Calculated properties

| Compound | Theory | Remark | log₁₀ of the desorption rate coefficient in s⁻¹ at 200 °C | log₁₀ of the desorption rate coefficient in s⁻¹ at 300 °C | log₁₀ of the desorption rate coefficient in s⁻¹ at 400 °C |
|---|---|---|---|---|---|
| ZnCl2 adsorbed on the Co (0001) facet | detailed balance with unit sticking on RPBE//rev-vdW-DF2 | the same calculation in rev-vdW-DF2 missed its lab check on binding energies; some starts fell apart, so it may be short-lived | 10.3 | 11.0 | 11.6 |